We ran PET-OMAD-S (machine-learned potential) on a CsCl-type RuTi(110) slab (12.9 Å thick film) and found that its surface formation energy is 2.61 J m⁻².
When bcc K is calculated with DFT (PBEsol) (remark: doubtful), the a-axis length is 5.212 Å, the ⟨d_NN⟩ is 4.513 Å and the avg. distance from K to its 8 NNs is 4.513 Å. In the lab, it shows a = 5.32 Å (bcc).
When an alpha-Li₂O(111) slab (10.6 Å thick film) is calculated with DFT-LDA, the calculated smallest valence-to-conduction band gap at the same k-point is 3.405 eV.
When VCrSe₂ [#164] is calculated with SevenNet-0 (machine-learned potential) (remark: not the ground state), the G_VRH is 31.68 GPa, the VRH Young's modulus is 73.45 GPa, the C11 is 62.98 GPa, the C12 is 19.15 GPa, the C13 is 18.16 GPa and the C33 is 89.66 GPa.
We ran DFT (PBEsol) on CaCu5-type LaCo₅ and found that its ΔH_f is 0.01 eV/atom.
We ran EAM (force field) on a hexagonal close-packed Ni(0001) slab (15.9 Å thick film) and found that its surface formation energy is 1.57 J m⁻². In experiments on Ni (Fm-3m), the mean surface energy is 2.28 J/m².
When TiCu₂Al [#99] is calculated with EAM (force field) (remark: doubtful: it relaxed to a cell whose proportions differ from the given one's by over 8%), the C11 is 60.95 GPa, the C12 is 80.43 GPa, the C13 is 72.94 GPa, the C33 is 99.64 GPa and the C44 is 47.38 GPa.
We ran DFT (PBEsol) on a (100) film of Ta4NbC5 (about 9 Å thick ({211} on the underlying cubic axes), with Hf for the outermost Ta) and found that its density of states N(E) averaged over approximately E_F ± 0.2 eV is 0.409 states/eV per atom.
When a FeCo₄(110) slab [#139] (3.5 Å thick film) is calculated with DFT (PBEsol), the ⟨d_NN⟩ is 2.338 Å, the film thickness measured between the outermost atomic centers is 1.866 Å and the shortest interatomic distance is 2.315 Å.
We ran r2SCAN meta-GGA on Zn₃Al₅ [#10] and found that its a-axis length is 4.828 Å, its lattice parameter b is 2.824 Å, its lattice parameter c is 9.060 Å and its angle between the a and c axes of the conventional cell is 90.33 °.
When a Ru₃Ga₄(001) slab [#12] (14.3 Å thick film) is calculated with DFT (PBE), the density of states N(E) averaged over approximately E_F ± 0.2 eV is 0.812 states/eV per atom.
When a wolframite InTaO₄(010) slab (5.8 Å thick film) is calculated with PW91, the surface formation energy is 0.74 J m⁻².
When AgAlTe2 [I-42d] is calculated with WC, the C44 is 20.34 GPa, the Poisson's ratio ν_H in the Hill approximation is 0.367, the polycrystalline longitudinal sound velocity is 3.699 km/s, the transverse elastic wave velocity in the polycrystal is 1.698 km/s and the Debye temperature Θ_D from the average sound velocity is 183.2 K.
We ran r2SCAN+D3(BJ)-ATM on Mg₂CdZn₃O₆ [#8] and found that its ΔE_mix vs. R3m MgZnO₂ and R3m CdZnO₂ is -6.609 meV/atom.
When an arsenic-for-sulfur substitution (AsS) in 2H-WS₂ [#194] (substitution level 1/16) is calculated with PW91, the calculated widest DOS gap near the Fermi level E_F is 0.752 eV and the calculated ε(lowest unoccupied) − ε(highest occupied) is 0.000 eV. Experiment gives undoped WS2 (2H, P63/mmc) a band gap of 1.4 eV (bulk, indirect).
When neutral interstitial selenium (Seᵢ) in ZrSn₃S₃Se₅ [#6] (24-atom cell, μ_i = μ_i(pure element)) is calculated with PBE+D3(BJ), the defect formation energy is 0.74 eV.
When a chalcopyrite MgSiP₂(110) slab (4.1 Å thick film) is calculated with HSE06@PBE, the calculated smallest valence-to-conduction band gap at the same k-point is 2.322 eV. In experiments on bulk MgSiP2 (chalcopyrite, I-42d), the band gap is 2.03 eV.
When a cubic TaC(110) slab (14.3 Å thick film) is calculated with DFT (PBE), the surface formation energy is 3.24 J m⁻². In experiments on TaC (phase not stated), the mean surface energy is 1.29 J/m² (1373 K).
When a sheet of SbPO₄ [#11] (2-layer-thick film) is calculated with r2SCAN+D3(BJ), the conduction band minimum below the vacuum level is 2.06 eV.
When O substituting for N (next to 6 Zr) in Hf2Zr2CN3 [R3m] (1 in 12) is calculated with r2SCAN meta-GGA, the density of states N(E) averaged over approximately E_F ± 0.4 eV is 0.258 states/eV per atom.
When an ordered Si₀.₅Ge₀.₅(112̄0) slab [#166] (slab thickness 7.9 Å, H-passivated) is calculated with PET-OMat-S (machine-learned potential), the surface energy γ relative to the bulk crystal and gas-phase H₂ is 0.136 J m⁻².
We ran DFT-LDA on a neutral missing iron atom (VFe) (next to 2 Co and 10 Ni) in Fe₃CoNi₈ [#10] (24-atom supercell) and found that its density of states N(E) averaged over approximately E_F ± 0.4 eV is 0.927 states/eV per atom, its spin polarization near E_F is -41.17 %, its total spin magnetic moment of the cell is 25.86 μ_B and its highest spin magnetic moment among all atomic sites is 2.651 μ_B.
We ran r2SCAN+D3(BJ) on a neutral missing selenium atom (VSe) (next to 3 Ti) in ordered Hf₀.₅Ti₀.₅Se₂ [#164] (24-atom cell, μ_i = μ_i(pure element)) and found that its defect formation energy is 2.91 eV.
When a cubic BN(110) slab (3.8 Å thick film) is calculated with DFT (PBEsol), the conduction band minimum below the vacuum level is 5.87 eV. Measurements on BN (cubic, F-43m) find an electron affinity of -0.3 eV.